crystal & symmetry & system & functional & remark & result \\
\hline
Zr2Cu & I4/mmm & r2SCAN structure & DFT-PBEsol & the lattice has imaginary phonons at 295 K in one or more functionals & product of bulk resistivity and electron mean free path for current along a, with constant mean free path 13.2 ×10⁻¹⁶ Ω m²; c-axis ρ₀λ figure of merit in the constant-mean-free-path approximation 19.8 ×10⁻¹⁶ Ω m²; ratio λ/⟨σ⟩ of mean free path to direction-averaged conductivity (constant λ) 14.9 ×10⁻¹⁶ Ω m² \\
Zr$_{2}$PbC MAX phase & - & crystal structure from r2SCAN & DFT-HSE06 & - & product of bulk resistivity and electron mean free path for current along a, with constant mean free path 10.8 ×10⁻¹⁶ Ω m²; c-axis ρ₀λ figure of merit in the constant-mean-free-path approximation 35.2 ×10⁻¹⁶ Ω m²; ratio λ/⟨σ⟩ of mean free path to direction-averaged conductivity (constant λ) 14.0 ×10⁻¹⁶ Ω m² \\
La$_{5}$B$_{2}$N$_{6}$ & C2/m, #12 & structure optimized with r2SCAN, axes chosen so that a > c > b & DFT-r2SCAN & - & ratio λ/⟨σ⟩ of mean free path to direction-averaged conductivity (constant λ) 66.1 ×10⁻¹⁶ Ω m² \\
niobium osmium telluride NbOsTe$_{4}$ & Pmn2$_{1}$, #31 & relaxed using the r2SCAN functional, a the shortest axis and c the longest & r2SCAN + spin-orbit coupling & without dispersion, so weakly bound layers or chains may lie too far apart & product of bulk resistivity and electron mean free path for current along a, with constant mean free path 26.3 ×10⁻¹⁶ Ω m²; ρλ along the b axis at constant λ 118 ×10⁻¹⁶ Ω m²; c-axis ρ₀λ figure of merit in the constant-mean-free-path approximation 239 ×10⁻¹⁶ Ω m²; ratio λ/⟨σ⟩ of mean free path to direction-averaged conductivity (constant λ) 59.2 ×10⁻¹⁶ Ω m² \\
Heusler LuAu$_{2}$In & - & crystal structure from r2SCAN & DFT-PBEsol & - & ρ₀λ product (constant mean free path approximation) 10.8 ×10⁻¹⁶ Ω m² \\
NiHg$_{4}$ intermetallic & Im$\bar{3}$m, #229 & crystal structure from r2SCAN & LAK & - & ρ₀λ product (constant mean free path approximation) 25.1 ×10⁻¹⁶ Ω m² \\
La$_{3}$Sn$_{4}$ intermetallic & Cmcm, #63 & relaxed using the r2SCAN functional, a the shortest axis and c the longest & LAK & - & product of bulk resistivity and electron mean free path for current along a, with constant mean free path 34.3 ×10⁻¹⁶ Ω m²; ρλ along the b axis at constant λ 55.6 ×10⁻¹⁶ Ω m²; c-axis ρ₀λ figure of merit in the constant-mean-free-path approximation 30.6 ×10⁻¹⁶ Ω m²; ratio λ/⟨σ⟩ of mean free path to direction-averaged conductivity (constant λ) 37.6 ×10⁻¹⁶ Ω m² \\
IrCuAl$_{2}$ intermetallic & Cmme, #67 & r²SCAN geometry, a < c < b setting & DFT-HSE06 & - & product of bulk resistivity and electron mean free path for current along a, with constant mean free path 67.4 ×10⁻¹⁶ Ω m²; ρλ along the b axis at constant λ 95.8 ×10⁻¹⁶ Ω m²; c-axis ρ₀λ figure of merit in the constant-mean-free-path approximation 166 ×10⁻¹⁶ Ω m²; ratio λ/⟨σ⟩ of mean free path to direction-averaged conductivity (constant λ) 95.8 ×10⁻¹⁶ Ω m² \\
BaAg$_{5}$ intermetallic & P6/mmm, #191 & - & DFT-HSE06 & not checked against measurements & product of bulk resistivity and electron mean free path for current along a, with constant mean free path 21.3 ×10⁻¹⁶ Ω m²; c-axis ρ₀λ figure of merit in the constant-mean-free-path approximation 8.87 ×10⁻¹⁶ Ω m²; direction-averaged ρ₀λ product (constant mean free path approximation) 14.5 ×10⁻¹⁶ Ω m² \\
BaCu6As2 & P4/mmm & r2SCAN structure & r2SCAN + spin-orbit coupling & - & product of bulk resistivity and electron mean free path for current along a, with constant mean free path 15.0 ×10⁻¹⁶ Ω m²; c-axis ρ₀λ figure of merit in the constant-mean-free-path approximation 25.1 ×10⁻¹⁶ Ω m²; ratio λ/⟨σ⟩ of mean free path to direction-averaged conductivity (constant λ) 17.4 ×10⁻¹⁶ Ω m² \\
D022 Al3Ti & I4/mmm & D022 structure & r2SCAN + spin-orbit coupling & not checked against measurements & product of bulk resistivity and electron mean free path for current along a, with constant mean free path 13.9 ×10⁻¹⁶ Ω m²; c-axis ρ₀λ figure of merit in the constant-mean-free-path approximation 15.1 ×10⁻¹⁶ Ω m²; direction-averaged ρ₀λ product (constant mean free path approximation) 14.3 ×10⁻¹⁶ Ω m² \\
zirconium ruthenium antimonide Zr$_{5}$RuSb$_{3}$ & P6$_{3}$/mcm, #193 & crystal structure from r2SCAN & DFT-PBEsol & - & product of bulk resistivity and electron mean free path for current along a, with constant mean free path 26.0 ×10⁻¹⁶ Ω m²; c-axis ρ₀λ figure of merit in the constant-mean-free-path approximation 13.4 ×10⁻¹⁶ Ω m²; ratio λ/⟨σ⟩ of mean free path to direction-averaged conductivity (constant λ) 19.8 ×10⁻¹⁶ Ω m² \\
niobium boride Nb$_{5}$B$_{6}$ & Cmmm, #65 & r²SCAN geometry, a < c < b setting & LAK & - & product of bulk resistivity and electron mean free path for current along a, with constant mean free path 11.6 ×10⁻¹⁶ Ω m²; ρλ along the b axis at constant λ 12.6 ×10⁻¹⁶ Ω m²; c-axis ρ₀λ figure of merit in the constant-mean-free-path approximation 13.9 ×10⁻¹⁶ Ω m²; ratio λ/⟨σ⟩ of mean free path to direction-averaged conductivity (constant λ) 12.6 ×10⁻¹⁶ Ω m² \\
antiperovskite La$_{3}$PbC & - & crystal structure from r2SCAN & r2SCAN + spin-orbit coupling & - & ρ₀λ product (constant mean free path approximation) 25.8 ×10⁻¹⁶ Ω m² \\
Nb2CP & P63/mmc & r2SCAN structure & DFT-r2SCAN & - & product of bulk resistivity and electron mean free path for current along a, with constant mean free path 13.0 ×10⁻¹⁶ Ω m²; c-axis ρ₀λ figure of merit in the constant-mean-free-path approximation 11.5 ×10⁻¹⁶ Ω m²; ratio λ/⟨σ⟩ of mean free path to direction-averaged conductivity (constant λ) 12.4 ×10⁻¹⁶ Ω m² \\
LaNi$_{2}$Sn$_{2}$ intermetallic & P4/nmm, #129 & crystal structure from r2SCAN & DFT-PBEsol & - & product of bulk resistivity and electron mean free path for current along a, with constant mean free path 11.3 ×10⁻¹⁶ Ω m²; c-axis ρ₀λ figure of merit in the constant-mean-free-path approximation 16.8 ×10⁻¹⁶ Ω m²; ratio λ/⟨σ⟩ of mean free path to direction-averaged conductivity (constant λ) 12.7 ×10⁻¹⁶ Ω m² \\